According to r2SCAN+SOC, the (001) facet of tetragonal Ir5 Rh4 (space group No. 139) (film thickness 3.8 Å) has a computed band gap of 0.00 eV.

At the HSE06 level, the (11-20) facet of rhombohedral Al1 B1 N2 (space group No. 160) (film thickness 4.3 Å) shows an electron affinity of 3.21 eV.

At the HSE06 level, the (110) facet of tetragonal Ag4 La5 Y1 (space group No. 123) (film thickness 10.6 Å) shows a density of states within about 0.2 eV of the Fermi level of 0.908 states/eV per atom.

According to LDA, the (110) facet of orthorhombic As2 Ga3 Sb1 (space group No. 36) (film thickness 8.1 Å) has an electron affinity of 3.90 eV.

According to SG4, neutral antisite Sb on the Se sublattice (SbSe) in tetragonal Ag1 Cu2 Sb1 Se4 (space group No. 121) (32-atom supercell, elemental reference states) (remark: doubtful: it includes the strain energy of another functional's geometry) has a defect formation energy of 0.68 eV.

According to r2SCAN+rVV10, Mn at the Ru position (MnRu) (16-fold site) in rhombohedral Cr9 Ru4 (space group No. 166) (1/16 substitution) (remark: doubtful) has a density of states within about 0.4 eV of the Fermi level of 0.995 states/eV per atom, a spin polarisation near the Fermi level of -4.41 %, a net spin moment of the cell of 2.684 μB and a largest spin moment on one atom of 3.553 μB.

At the r²SCAN level, Zn at the Au position (ZnAu) in hexagonal Au1 In1 Sn1 (space group No. 186) (1/8 substitution) shows a substitution energy of 0.61 eV.

At the r2SCAN+SOC level, monoclinic barium bismuthate (space group No. 12) shows a computed gap between filled and empty levels of 0.223 eV.